Simulation summary

HgO<sub>3</sub>Zn<sub>2</sub> (space group No. 43), (010)-oriented surface by r2SCAN => VBM depth below vacuum 5.70 eV
Ga2S3 (space group Imm2), (100) surface by r2SCAN => VBM depth below vacuum 6.70 eV
B<sub>4</sub>HfO<sub>8</sub> (space group No. 15), (001)-oriented surface by r2SCAN => VBM depth below vacuum 8.28 eV
La<sub>3</sub>NTe<sub>3</sub> (space group No. 64), (001)-oriented surface by r2SCAN+rVV10 => VBM depth below vacuum 4.98 eV
Ca<sub>4</sub>N<sub>4</sub>Ti (space group No. 2), (-113)-oriented surface by r2SCAN => VBM depth below vacuum 2.87 eV
B<sub>5</sub>O<sub>12</sub>Tm<sub>3</sub> (space group No. 53), (001)-oriented surface by r2SCAN (remark: 4f levels left out) => VBM depth below vacuum 5.92 eV
NbO<sub>4</sub>Ru (space group No. 14), (111)-oriented surface by r2SCAN => VBM depth below vacuum 5.40 eV
GaS<sub>3</sub>Sc (space group No. 159), (10-10)-oriented surface by r2SCAN+rVV10 => VBM depth below vacuum 6.03 eV